Calculated properties

cubic In2O3, +2.4% biaxial (001) strain at constant perpendicular cell length | evGW0@PBEsol | calculated smallest direct gap 1.431 eV [observed: unstrained In2O3 (Ia-3): band gap 2.7 eV]
Hf2TiSe3S3 in No. 1, external pressure of 1.5 GPa | TASK | calculated smallest direct gap 1.183 eV
CaMg2Sb2 in No. 164, (0001)-plane biaxial strain: +3% | HSE06@PBE | calculated smallest direct gap 1.367 eV
CsRbLiInH6 in No. 156, (0001)-plane biaxial strain: +0.8% | WC | calculated smallest direct gap 1.548 eV